ordered Mg0.25Zn0.75O (R3m, rhombohedral) by the study of doping limits (r2SCAN+rVV10, against HSE06's band edges) -> p-type doping limit above the VBM -0.05 eV, n-type Fermi-level limit below E_C -1.67 eV
Ir2Si3Te3 (R-3) by the study of doping limits (r2SCAN+rVV10, against HSE06's band edges) -> p-type doping limit above the VBM -0.37 eV, n-type Fermi-level limit below E_C 0.27 eV
ilmenite-type SnZnO3 (R-3, rhombohedral) by the study of doping limits (r2SCAN, against HSE06's band edges) -> p-type doping limit above the VBM 2.04 eV, n-type Fermi-level limit below E_C -0.63 eV
MgSnN2 (Pna21) by the study of doping limits (r2SCAN, against HSE06's band edges) -> p-type doping limit above the VBM 1.16 eV, n-type Fermi-level limit below E_C -0.55 eV, lesser of the p-type doping limit above E_V and the n-type doping limit below E_C -0.55 eV
Al2Si34C35O (Pm, monoclinic) by the study of doping limits (r2SCAN, against HSE06's band edges) -> p-type doping limit above the VBM 0.77 eV, n-type Fermi-level limit below E_C 0.43 eV, lesser of the p-type doping limit above E_V and the n-type doping limit below E_C 0.43 eV
ordered KTa0.5Nb0.5O3 (Cm, monoclinic) by the study of doping limits (r2SCAN, against HSE06's band edges) -> p-type doping limit above the VBM 1.04 eV, n-type Fermi-level limit below E_C -0.87 eV
ordered RbSn0.25Ge0.25Si0.5 (I-4, tetragonal) by the study of doping limits (r2SCAN+rVV10, against HSE06's band edges) -> p-type doping limit above the VBM -0.02 eV, n-type Fermi-level limit below E_C -0.11 eV
B1 MgSe by the study of doping limits (r2SCAN+rVV10, against HSE06's band edges) -> p-type doping limit above the VBM -0.15 eV, n-type Fermi-level limit below E_C -0.31 eV, larger of the doping-limit offsets E_C − E_lim(n) and E_lim(p) − E_V -0.15 eV
Se3S (C2, monoclinic) by the study of doping limits (r2SCAN+rVV10, against HSE06's band edges) -> p-type doping limit above the VBM -0.56 eV
ordered Mg0.25Zn0.75Te0.25S0.75 (P3m1, trigonal) by the study of doping limits (r2SCAN+rVV10, against HSE06's band edges) -> p-type doping limit above the VBM -1.14 eV, n-type Fermi-level limit below E_C -0.04 eV
NdCsSe2 (R-3m, rhombohedral) by the study of doping limits (r2SCAN+rVV10, against HSE06's band edges) -> p-type doping limit above the VBM -0.29 eV, n-type Fermi-level limit below E_C -0.93 eV, larger of the doping-limit offsets E_C − E_lim(n) and E_lim(p) − E_V -0.29 eV
Sn3CaO7 (Cc, monoclinic) by the study of doping limits (r2SCAN, against HSE06's band edges) -> p-type doping limit above the VBM 1.94 eV, n-type Fermi-level limit below E_C -1.03 eV
MgCaTe2 (R-3m, rhombohedral) by the study of doping limits (r2SCAN, against HSE06's band edges) -> p-type doping limit above the VBM -0.23 eV, n-type Fermi-level limit below E_C 0.24 eV
Mo4PoTe7 (P-3m1, trigonal) by the study of doping limits (r2SCAN+rVV10, against HSE06's band edges) -> p-type doping limit above the VBM -0.80 eV, n-type Fermi-level limit below E_C -0.75 eV
GeSe2 (P42/nmc) by the study of doping limits (r2SCAN+rVV10, against HSE06's band edges) -> p-type doping limit above the VBM -0.65 eV
AlSi29C29N (P31m, trigonal) by the study of doping limits (r2SCAN, against HSE06's band edges) -> p-type doping limit above the VBM 0.87 eV, n-type Fermi-level limit below E_C 1.17 eV, lesser of the p-type doping limit above E_V and the n-type doping limit below E_C 0.87 eV
BaLu2Se4 (Pnma) by the study of doping limits (r2SCAN+rVV10, against HSE06's band edges) -> p-type doping limit above the VBM -0.68 eV, n-type Fermi-level limit below E_C -1.10 eV
SiB3N4 (R-3m) by the study of doping limits (r2SCAN+rVV10, against HSE06's band edges) -> p-type doping limit above the VBM 2.50 eV, n-type Fermi-level limit below E_C 1.32 eV, larger of the doping-limit offsets E_C − E_lim(n) and E_lim(p) − E_V 2.50 eV
Bi2TeO6 (P212121) by the study of doping limits (r2SCAN, against HSE06's band edges) -> p-type doping limit above the VBM 1.10 eV
In2SeS2 (P-3m1, trigonal) by the study of doping limits (r2SCAN+rVV10, against HSE06's band edges) -> p-type doping limit above the VBM 0.56 eV, n-type Fermi-level limit below E_C -0.53 eV
CuLiP2N4 (I-4, tetragonal) by the study of doping limits (r2SCAN, against HSE06's band edges) -> p-type doping limit above the VBM -1.51 eV, n-type Fermi-level limit below E_C 2.23 eV
Sc2CuKSe4 (Cmcm, orthorhombic) by the study of doping limits (r2SCAN, against HSE06's band edges) -> p-type doping limit above the VBM -0.31 eV, n-type Fermi-level limit below E_C 0.61 eV
Ga10Se13 (R3) by the study of doping limits (r2SCAN+rVV10, against HSE06's band edges) -> p-type doping limit above the VBM 0.71 eV, n-type Fermi-level limit below E_C 1.05 eV, lesser of the p-type doping limit above E_V and the n-type doping limit below E_C 0.71 eV
monoclinic Ga2Se3 by the study of doping limits (r2SCAN+rVV10, against HSE06's band edges) -> p-type doping limit above the VBM -0.08 eV, n-type Fermi-level limit below E_C 0.08 eV